{"compound": "Ca3V2O8", "space_group": "R-3m, no. 166", "method": "r2SCAN shifted to the HSE06 gap", "refractive index at long wavelengths": 1.99, "electronic permittivity": 3.96, "refractive index at 589 nm": 2.04, "birefringence at long wavelengths": 0.032, "birefringence at 589 nm": 0.033, "Abbe number": 30, "observed": "Ca3V2O8 (R3c): refractive index 1.89 (single crystal, about 2% Nd)"}
{"compound": "CuZnBr4", "space_group": "I-4, no. 82", "method": "r2SCAN+rVV10 shifted to the HSE06 gap", "refractive index at long wavelengths": 2.02, "electronic permittivity": 4.08, "refractive index at 589 nm": 2.44, "birefringence at long wavelengths": 0.186, "birefringence at 589 nm": 0.089, "onset of direct absorption at 1 per μm [eV]": 2.00}
{"compound": "RbCN3O6", "space_group": "P21/c, no. 14", "method": "r2SCAN shifted to the HSE06 gap", "refractive index at long wavelengths": 1.79, "electronic permittivity": 3.21, "refractive index at 589 nm": 1.88, "birefringence at long wavelengths": 0.202, "birefringence at 589 nm": 0.235, "Abbe number": 11}
{"compound": "Pd2Se3", "space_group": "Pmmn, no. 59", "method": "r2SCAN+rVV10 shifted to the HSE06 gap", "refractive index at long wavelengths": 3.34, "electronic permittivity": 11.2, "refractive index at 589 nm": 4.39, "birefringence at long wavelengths": 0.353, "birefringence at 589 nm": 0.501, "onset of direct absorption at 1 per μm [eV]": 1.63}
{"compound": "BaSrZrO4", "space_group": "I4mm", "method": "r2SCAN shifted to the HSE06 gap", "refractive index at long wavelengths": 1.95, "electronic permittivity": 3.79, "refractive index at 589 nm": 1.98, "birefringence at long wavelengths": 0.046, "birefringence at 589 nm": 0.049, "Abbe number": 37}
{"compound": "TbHoCl6", "space_group": "C2, no. 5", "method": "r2SCAN+rVV10 shifted to the HSE06 gap", "refractive index at long wavelengths": 1.74, "electronic permittivity": 3.01, "refractive index at 589 nm": 1.76, "birefringence at long wavelengths": 0.030, "birefringence at 589 nm": 0.033, "Abbe number": 39}
{"compound": "RbAgH2", "space_group": "I-42d, no. 122", "method": "r2SCAN shifted to the HSE06 gap", "refractive index at long wavelengths": 2.07, "electronic permittivity": 4.28, "refractive index at 589 nm": 2.17, "birefringence at long wavelengths": 0.011, "birefringence at 589 nm": 0.010, "Abbe number": 14}
{"compound": "RbAcSeS", "space_group": "R3m", "method": "r2SCAN+rVV10 shifted to the HSE06 gap", "refractive index at long wavelengths": 2.11, "electronic permittivity": 4.43, "refractive index at 589 nm": 2.20, "birefringence at long wavelengths": 0.073, "birefringence at 589 nm": 0.095, "Abbe number": 15}
{"compound": "Ca2NpF8", "space_group": "I4/mmm", "method": "r2SCAN shifted to the HSE06 gap", "refractive index at long wavelengths": 1.49, "electronic permittivity": 2.23, "refractive index at 589 nm": 1.50, "birefringence at long wavelengths": 0.015, "birefringence at 589 nm": 0.016, "Abbe number": 81}
{"compound": "NaLi2PS4", "space_group": "I-42m, no. 121", "method": "r2SCAN shifted to the HSE06 gap", "refractive index at long wavelengths": 2.05, "electronic permittivity": 4.22, "refractive index at 589 nm": 2.12, "birefringence at long wavelengths": 0.031, "birefringence at 589 nm": 0.034, "Abbe number": 23}
{"compound": "C10H22Cl2CuN2O8S2", "space_group": "P-1", "method": "r2SCAN+rVV10 shifted to the HSE06 gap", "refractive index at long wavelengths": 1.70, "electronic permittivity": 2.87, "refractive index at 589 nm": 1.72, "birefringence at long wavelengths": 0.085, "birefringence at 589 nm": 0.104, "Abbe number": 33}
{"compound": "C20H14Co", "space_group": "P-1, no. 2", "method": "r2SCAN+rVV10 shifted to the HSE06 gap", "refractive index at long wavelengths": 1.94, "electronic permittivity": 3.77, "refractive index at 589 nm": 1.87, "birefringence at long wavelengths": 0.372, "birefringence at 589 nm": 0.464, "onset of direct absorption at 1 per μm [eV]": 1.83}
{"compound": "Ca2(O2)Br2", "space_group": "C2/m, no. 12", "method": "r2SCAN+rVV10 shifted to the HSE06 gap", "refractive index at long wavelengths": 1.76, "electronic permittivity": 3.09, "refractive index at 589 nm": 1.78, "birefringence at long wavelengths": 0.098, "birefringence at 589 nm": 0.102, "Abbe number": 44}
{"compound": "Sr4AsSe2I", "space_group": "P2/m, no. 10", "method": "r2SCAN+rVV10 shifted to the HSE06 gap", "refractive index at long wavelengths": 2.36, "electronic permittivity": 5.56, "refractive index at 589 nm": 2.64, "birefringence at long wavelengths": 0.055, "birefringence at 589 nm": 0.218, "onset of direct absorption at 1 per μm [eV]": 1.59}
{"compound": "V6O5F19", "space_group": "P1, no. 1", "method": "r2SCAN+U+rVV10 shifted to the HSE06 gap", "refractive index at long wavelengths": 1.84, "electronic permittivity": 3.38, "refractive index at 589 nm": 1.88, "birefringence at long wavelengths": 0.076, "birefringence at 589 nm": 0.085, "Abbe number": 25}
{"compound": "Zn2GaV3O11", "space_group": "P-1, no. 2", "method": "r2SCAN shifted to the HSE06 gap", "refractive index at long wavelengths": 2.10, "electronic permittivity": 4.41, "refractive index at 589 nm": 2.17, "birefringence at long wavelengths": 0.088, "birefringence at 589 nm": 0.097, "Abbe number": 22}